First-principles data

formula	system	theory	remark	result
aqueous In(NH<sub>2</sub>)<sub>2</sub>(NH<sub>3</sub>)-NHIn(NH<sub>2</sub>)<sub>2</sub>(NH<sub>3</sub>) + HCl reaction (In–N cleavage, InN cluster model)	3 additional explicit water molecules, 1 M preassociated etchant, incoming ligand binds to the metal first	LC-ωPBE-D3(BJ)/SMD//B3LYP-D4	this method missed its lab check; the metal has fewer neighbors than in many solids, so may react far more easily than its film; the metal may hold too few waters; ωB97M-V's barriers on metals are below measured ones; forms with a further bridge, which can be much lower, were left out	maximum Gibbs energy rise from the reactants or any minimum to a later transition state at 25 °C 70.8 kJ/mol; log10 of the pseudo-first-order Eyring rate constant per bond in s⁻¹ at 25 °C and 1 mol/L preassociated etchant 0.4
amorphous oxide with a metal composition of In:Ga:Zn = 3:2:1	O atom (neighbours Ga at 1.90 Å (which has 4 O), In at 2.28 Å (5 O), In at 2.34 Å (6 O), In at 2.35 Å (5 O); 2.48 Å from the defect) at an O vacancy (charge 0; the missing O was bonded to 4 In; nearest metals In at 1.7 Å, In at 2.1 Å, In at 2.1 Å, In at 2.3 Å and Ga at 3.3 Å)	HSE06 on r2SCAN geometries	such values missed their lab check; a learned potential made the glass	C_Q (e²qQ/h) of ¹⁷O -2.03 MHz; quadrupole asymmetry parameter η 0.26
low quartz (silica)	Li interstitial defect next to C on the O site, charge-state-specific ground-state geometry	r2SCAN	the supercell may bias an open shell's anisotropy; not checked against measurements	rate of change of formation energy with (001) in-plane biaxial tensile strain at charge 0 -53 meV/%; minimum ∂E<sub>form</sub>/∂ε over orientations, uniaxial tension along [100] with lateral relaxation, charge state 0 -50 meV/%; strain sensitivity of the defect formation energy under [100] uniaxial tensile stress, signed maximum over orientations (q = 0) -5 meV/%
subsurface interstitial F under the Mo(111) surface	the most weakly bound atom of an adsorbed layer of 5.8 F atoms/nm² (3 per cell), with the others left on the surface, most stable site up to 2.15 Å deep	rev-vdW-DF2	-	lowest of the three F normal-mode frequencies in a rigid host 162 cm-1; F local vibrational mode (LVM) frequency, middle of three, host frozen 346 cm-1; highest of the three vibrational frequencies of F (host atoms fixed) 525 cm-1
C-type dysprosium oxide	Cr on the Dy site, site 8a, first coordination shell 6 × O, average site–O distance 2.28 Å	r2SCAN	-	Q<sub>Bader</sub>(Cr), q = +3 2.26 e; Q<sub>Bader</sub>(Cr), q = +2 2.19 e; Q<sub>Bader</sub>(Cr), q = +1 2.07 e; Q<sub>Bader</sub>(Cr), q = 0 1.85 e; Q<sub>Bader</sub>(Cr), q = -1 1.45 e
amorphous In-Ga-Zn oxide (In:Ga:Zn = 2:1:3)	In atom (bonded to 5 O; 3.00 Å from the defect) at interstitial H (charge -1; as a hydroxyl; nearest metals Zn at 2.6 Å, Zn at 2.6 Å, In at 2.6 Å, In at 2.8 Å and In at 2.8 Å)	HSE06 on r2SCAN geometries	such values missed their lab check, which had only other elements; a learned potential made the glass; it may ionize in a larger cell; metals trap two of the electrons, and in HSE06 such forms are almost never as stable as charge +1; includes a lasting rearrangement of the glass; the sign means little, as η is near 1	¹¹⁵In NQCC (C_Q) 312 MHz
bulk InSb (F-43m) in which 3.12% of the indium sites are occupied by silicon (impurity density 4.5×10²⁰ cm⁻³)	periodically arranged neutral impurities, cell dimensions from r2SCAN+rVV10 for the undoped crystal, no spin-orbit interaction	r2SCAN	the same calculation in HSE06 missed its lab check; the sampled k-points may miss some valleys	optical bandgap increase of the undoped host with as many excess electrons in a homogeneous neutralizing background 1.009 eV; optical mass of the pristine host at the same free-electron density with compensating jellium 0.180 m_e; unscreened plasma energy ħω_p of the undoped host at the same electron density in jellium 1.86 eV
bare (110)-oriented copper surface	ordered monolayer of the carboxylic acid C13H26O2 (R-COOH → RCOO* + ½ H2, R = dodecyl), 3.72 × 10¹⁴ molecules/cm², 1 per cell	rev-vdW-DF2	this kind of calculation missed its lab check; such tilts were far too large	angle between the chain axis and the surface normal 48 deg